First-principles data

Calculations on the gas-phase electron-impact dissociative ionization TaO$_{2}$H + e⁻ → H⁺ + TaO$_{2}$ + 2e⁻ with ωB97M-V//ωB97X-D3(BJ) (remark: not checked against measurements) yield a thermochemical threshold at 0 K of 16.54 eV.

Calculations on the gas-phase DEA reaction MoO$_{2}$F$_{2}$ + e⁻ → MoO$_{2}$F + F⁻ with r²SCAN-D4//ωB97X-D3(BJ) (remark: not checked against measurements) yield a thermochemical threshold at 0 K of 2.51 eV.

Calculations on the gas-phase DI process e⁻ + Fe(CO)$_{3}$(OH$_{2}$) → 2e⁻ + Fe(CO)$_{3}$⁺ + H$_{2}$O with B2GP-PLYP-D3(BJ)//ωB97X-D3(BJ) (remark: not checked against measurements; spin-contaminated) yield a thermochemical threshold at 0 K of 7.62 eV.

Calculations on the gas-phase electron-impact dissociative ionization OsOF$_{3}$ + e⁻ → O⁺ + OsF$_{3}$ + 2e⁻ with r²SCAN-D4//ωB97X-D3(BJ) (remark: not checked against measurements) yield a thermochemical threshold at 0 K of 19.46 eV.

With CCSD(T)//ωB97X-D3(BJ), we obtain for the dissociative attachment of a free electron to CoOBr$_{2}$ (gas phase, products CoOBr⁻ and Br) (remark: not checked against measurements; some of this molecule's thresholds have a large triples correction) a thermochemical threshold at 0 K of -1.46 eV.

Calculations on the gas-phase dissociative electron attachment e⁻ + Mg(NH2)(OiPr) → Mg(OiPr)⁻ + NH2 with ωB97M-V//ωB97X-D3(BJ) (remark: not checked against measurements) yield a thermochemical threshold at 0 K of 2.32 eV.

Calculations on the gas-phase DEA reaction As$_{2}$H$_{4}$ + e⁻ → AsH$_{2}$AsH + H⁻ (parent molecule: diarsane) with PBE0-D3(BJ)//ωB97X-D3(BJ) (remark: not checked against measurements) yield a thermochemical threshold at 0 K of 2.37 eV.

Calculations on the gas-phase dissociative electron attachment e⁻ + Ru(CO)4(NMe3) → Ru(CO)3(NMe3)⁻ + CO with r²SCAN-D4//ωB97X-D3(BJ) (remark: not checked against measurements) yield a thermochemical threshold at 0 K of 0.47 eV.

With ωB97M-V//ωB97X-D3(BJ), we obtain for the gas-phase dissociative ionization e⁻ + HfCp2(OH)2 → HfCp2(OH)⁺ + OH + 2 e⁻ (remark: not checked against measurements) a thermochemical threshold at 0 K of 10.31 eV.

With ωB97M-V//ωB97X-D3(BJ), we obtain for the gas-phase DEA reaction TeO$_{2}$Br + e⁻ → TeO$_{2}$ + Br⁻ (remark: not checked against measurements) a thermochemical threshold at 0 K of -2.55 eV.

Calculations on the gas-phase dissociative ionization e⁻ + AlMeCl2 → AlCl2⁺ + CH3 + 2 e⁻ with r²SCAN-D4//ωB97X-D3(BJ) (remark: not checked against measurements) yield a thermochemical threshold at 0 K of 11.25 eV.

Calculations on the gas-phase dissociative electron attachment e⁻ + SiH3(OiPr) → SiH3⁻ + OiPr with CCSD(T)//ωB97X-D3(BJ) (remark: not checked against measurements) yield a thermochemical threshold at 0 K of 3.43 eV.

With B2GP-PLYP-D3(BJ)//ωB97X-D3(BJ), we obtain for the gas-phase DEA reaction WO$_{2}$Cl + e⁻ → WOCl + O⁻ (remark: not checked against measurements) a thermochemical threshold at 0 K of 5.93 eV.

Calculations on the gas-phase electron-impact dissociative ionization TaOI$_{2}$ + e⁻ → I⁺ + TaOI + 2e⁻ with ωB97M-V//ωB97X-D3(BJ) (remark: not checked against measurements; includes a large, rough spin-orbit shift; a ground state's spin is unsure) yield a thermochemical threshold at 0 K of 14.03 eV.

With ωB97M-V//ωB97X-D3(BJ), we obtain for the gas-phase ion-pair formation e⁻ + RhCp(CO)(N2) → Rh(CO)(N2)⁺ + Cp⁻ + e⁻ (remark: not checked against measurements; far from the other functionals) a thermochemical threshold at 0 K of 8.80 eV.

With PBE0-D3(BJ)//ωB97X-D3(BJ), we obtain for the gas-phase ion-pair formation e⁻ + SeH(NMe2) → Se(NMe2)⁺ + H⁻ + e⁻ (remark: not checked against measurements) a thermochemical threshold at 0 K of 9.83 eV.

Calculations on the gas-phase ion-pair formation e⁻ + SnCl2(NMe3) → SnCl2⁻ + NMe3⁺ + e⁻ with PBE0-D3(BJ)//ωB97X-D3(BJ) (remark: not checked against measurements) yield a thermochemical threshold at 0 K of 7.09 eV.

Calculations on the dissociative attachment of a free electron to CHF$_{2}$CN (gas phase, products CHFCN⁻ and F) (parent molecule: difluoroacetonitrile) with ωB97M-V//ωB97X-D3(BJ) (remark: not checked against measurements) yield a thermochemical threshold at 0 K of 2.97 eV.

Calculations on NH$_{2}$⁻ formation from gaseous ZrCl(NH$_{2}$) by electron-induced ion-pair dissociation, leaving ZrCl⁺ with B2GP-PLYP-D3(BJ)//ωB97X-D3(BJ) (remark: not checked against measurements; a ground state's spin is unsure) yield a thermochemical threshold at 0 K of 10.35 eV.

With CCSD(T)//ωB97X-D3(BJ), we obtain for the gas-phase electron-impact dissociative ionization e + SiH$_{2}$FCl → SiHFCl⁺ + H + 2e (remark: not checked against measurements) a thermochemical threshold at 0 K of 12.02 eV.

Calculations on the gas-phase ion-pair dissociation e⁻ + WF$_{3}$Cl → WF$_{2}$Cl⁺ + F⁻ + e⁻ with ωB97M-V//ωB97X-D3(BJ) (remark: not checked against measurements; a ground state's spin is unsure) yield a thermochemical threshold at 0 K of 10.26 eV.

Calculations on the gas-phase electron-impact dissociative ionization e + GeFI$_{3}$ → GeI$_{3}$⁺ + F + 2e with r²SCAN-D4//ωB97X-D3(BJ) (remark: not checked against measurements) yield a thermochemical threshold at 0 K of 12.35 eV.

Calculations on the gas-phase dissociative electron attachment e⁻ + RhCp(NCMe) → Rh(NCMe)⁻ + Cp (NCMe: acetonitrile) with r²SCAN-D4//ωB97X-D3(BJ) (remark: not checked against measurements; a ground state's spin is unsure) yield a thermochemical threshold at 0 K of 2.21 eV.

Calculations on the gas-phase electron-impact dissociative ionization MoH$_{3}$ + e⁻ → H⁺ + MoH$_{2}$ + 2e⁻ with PBE0-D3(BJ)//ωB97X-D3(BJ) (remark: not checked against measurements) yield a thermochemical threshold at 0 K of 15.97 eV.

With ωB97M-V//ωB97X-D3(BJ), we obtain for the gas-phase dissociative ionization e⁻ + AlMe2Ph → AlMe2 + Ph⁺ + 2 e⁻ (remark: not checked against measurements) a thermochemical threshold at 0 K of 12.21 eV.

With B2GP-PLYP-D3(BJ)//ωB97X-D3(BJ), we obtain for the gas-phase dissociative ionization e⁻ + Nb(NtBu)(OH)3 → Nb(NtBu)(OH)2⁺ + OH + 2 e⁻ (remark: not checked against measurements) a thermochemical threshold at 0 K of 11.70 eV.

With B2GP-PLYP-D3(BJ)//ωB97X-D3(BJ), we obtain for dissociative electron ionisation of an isolated CrH molecule (products: Cr, H⁺, 2 e⁻) (remark: not checked against measurements) a thermochemical threshold at 0 K of 15.70 eV.

With B2GP-PLYP-D3(BJ)//ωB97X-D3(BJ), we obtain for the gas-phase ion-pair formation e⁻ + ZrCl(OMe)2 → Zr(OMe)2⁺ + Cl⁻ + e⁻ (remark: not checked against measurements) a thermochemical threshold at 0 K of 7.67 eV.

With B2GP-PLYP-D3(BJ)//ωB97X-D3(BJ), we obtain for the gas-phase dissociative electron attachment e⁻ + GeMe(OMe)3 → Ge(OMe)3 + CH3⁻ (remark: not checked against measurements) a thermochemical threshold at 0 K of 3.46 eV.

With CCSD(T)//ωB97X-D3(BJ), we obtain for the gas-phase dissociative electron attachment e⁻ + Zn(OSiMe3) → Zn + OSiMe3⁻ (remark: not checked against measurements) a thermochemical threshold at 0 K of -0.83 eV.

Calculations on the gas-phase DEA reaction GeClBr$_{3}$ + e⁻ → GeBr$_{3}$ + Cl⁻ with PBE0-D3(BJ)//ωB97X-D3(BJ) (remark: not checked against measurements) yield a thermochemical threshold at 0 K of 0.05 eV.

With CCSD(T)//ωB97X-D3(BJ), we obtain for the gas-phase DEA reaction MoF$_{4}$Cl$_{2}$ + e⁻ → MoF$_{3}$Cl$_{2}$ + F⁻ (remark: not checked against measurements; some of this molecule's thresholds have a large triples correction) a thermochemical threshold at 0 K of -0.12 eV.